compound, space group, method, result
Li4RhH4, I4/m, r2SCAN, intrinsic resistivity at 300 K 15.8 uOhm cm
tetragonal MnFeAs, P4/nmm, "r²SCAN, from the Fermi surface", average plasma frequency ω_p 0.87 eV
Cs2SbCl6, I41/amd, "a calculation of effective masses (r²SCAN on HSE06's structure, without spin-orbit coupling)", "energy separation between the VBM and the opposite-spin valence band edge 0.00 eV; direction-averaged effective mass of electrons or holes, whichever is heavier (r2SCAN) 11.62 m_0"
LuFe2B6, Immm, r2SCAN, formation energy -0.43 eV per atom